DFT results

CaAu2 [Imma], r2SCAN structure, axes a < b < c by PBEsol + Boltzmann transport with a constant mean free path (remark: the same calculation in r2SCAN missed its lab check) -> 295 K Hall concentration (unsigned, from the mean Hall coefficient) 1.59 ×10²² cm⁻³, μ_H(295 K) per nm of mean free path 2.52 cm2/V·s
ψ-Au3In2, r2SCAN lattice parameters and atomic positions by HSE06 + Boltzmann transport with a constant mean free path (remark: the same calculation in r2SCAN missed its lab check; the lattice has imaginary phonons at 295 K in one or more functionals) -> 295 K Hall concentration (unsigned, from the mean Hall coefficient) 6.81 ×10²² cm⁻³, μ_H(295 K) per nm of mean free path 0.690 cm2/V·s
Ni2 Sn1 Ti1 [Fm-3m], r2SCAN lattice parameters and atomic positions by HSE06 + Boltzmann transport with a constant mean free path (remark: the same calculation in r2SCAN missed its lab check; the lattice has imaginary phonons at 295 K in one or more functionals) -> 295 K Hall concentration (unsigned, from the mean Hall coefficient) 1.79 ×10²² cm⁻³, μ_H(295 K) per nm of mean free path 2.42 cm2/V·s
C1 Sb3 Zr5 [P63/mcm], r2SCAN lattice parameters and atomic positions by LAK + Boltzmann transport with a constant mean free path (remark: the same calculation in r2SCAN missed its lab check) -> 295 K Hall concentration (unsigned, from the mean Hall coefficient) 0.752 ×10²² cm⁻³, μ_H(295 K) per nm of mean free path 3.11 cm2/V·s
β1-Cu3Al [Fm-3m], r2SCAN structure by HSE06 + Boltzmann transport with a constant mean free path (remark: the same calculation in r2SCAN missed its lab check; the lattice has imaginary phonons at 295 K in one or more functionals) -> 295 K Hall concentration (unsigned, from the mean Hall coefficient) 13.0 ×10²² cm⁻³, μ_H(295 K) per nm of mean free path 0.677 cm2/V·s
N6 Ta5 [P63/mcm], r2SCAN lattice parameters and atomic positions by r2SCAN+SOC + Boltzmann transport with a constant mean free path (remark: the same calculation in r2SCAN missed its lab check) -> 295 K Hall concentration (unsigned, from the mean Hall coefficient) 1.38 ×10²² cm⁻³, μ_H(295 K) per nm of mean free path 2.38 cm2/V·s
orthorhombic SrNbO3, r²SCAN geometry, a < c < b setting by PBEsol + Boltzmann transport with a constant mean free path (remark: the same calculation in r2SCAN missed its lab check) -> 295 K Hall concentration (unsigned, from the mean Hall coefficient) 2.02 ×10²² cm⁻³, μ_H(295 K) per nm of mean free path 2.08 cm2/V·s
Li1 Pd2 Sn1 [Fm-3m], r2SCAN lattice parameters and atomic positions by r2SCAN+SOC + Boltzmann transport with a constant mean free path (remark: the same calculation in r2SCAN missed its lab check; the lattice has imaginary phonons at 295 K in one or more functionals) -> 295 K Hall concentration (unsigned, from the mean Hall coefficient) 114 ×10²² cm⁻³, μ_H(295 K) per nm of mean free path 0.0662 cm2/V·s
Pd4 Zr3 [R-3], r2SCAN lattice parameters and atomic positions by r2SCAN + Boltzmann transport with a constant mean free path (remark: this method missed its lab check) -> 295 K Hall concentration (unsigned, from the mean Hall coefficient) 1.49 ×10²² cm⁻³, μ_H(295 K) per nm of mean free path 1.97 cm2/V·s
Pd1 Sn3 Sr1 [I4mm], r2SCAN lattice parameters and atomic positions by HSE06 + Boltzmann transport with a constant mean free path (remark: the same calculation in r2SCAN missed its lab check) -> 295 K Hall concentration (unsigned, from the mean Hall coefficient) 7.82 ×10²² cm⁻³, μ_H(295 K) per nm of mean free path 0.417 cm2/V·s
Li3 Sn4 Zn2 [P63/mmc], r2SCAN lattice parameters and atomic positions by r2SCAN+SOC + Boltzmann transport with a constant mean free path (remark: the same calculation in r2SCAN missed its lab check) -> 295 K Hall concentration (unsigned, from the mean Hall coefficient) 0.488 ×10²² cm⁻³, μ_H(295 K) per nm of mean free path 3.74 cm2/V·s
Pd1 Sc1 Sn1 [P-62c], r2SCAN lattice parameters and atomic positions by PBEsol + Boltzmann transport with a constant mean free path (remark: the same calculation in r2SCAN missed its lab check; so anisotropic that a polycrystal's value can lie far from the mean) -> 295 K Hall concentration (unsigned, from the mean Hall coefficient) 1.66 ×10²² cm⁻³, μ_H(295 K) per nm of mean free path 0.941 cm2/V·s